First-principles data

We ran DFT-HSE06 on Ba6Sn7S20 (C2/c) and found that its theoretical smallest direct band-gap energy Eg,dir is 2.57 eV, its theoretical band gap with SOC is 2.55 eV and its theoretical smallest direct gap including spin–orbit coupling (SOC) is 2.55 eV.
When FrSbF6 (R-3) is calculated with DFT-HSE06, the theoretical smallest direct band-gap energy Eg,dir is 7.86 eV, the theoretical band gap with SOC is 7.00 eV and the theoretical smallest direct gap including spin–orbit coupling (SOC) is 7.03 eV.
When PuInO4 (Cmmm) is calculated with DFT-HSE06, the theoretical smallest direct band-gap energy Eg,dir is 2.52 eV.
When SnZnCaO4 (Imma) is calculated with DFT-HSE06, the theoretical smallest direct band-gap energy Eg,dir is 3.43 eV, the theoretical band gap with SOC is 3.37 eV and the theoretical smallest direct gap including spin–orbit coupling (SOC) is 3.43 eV.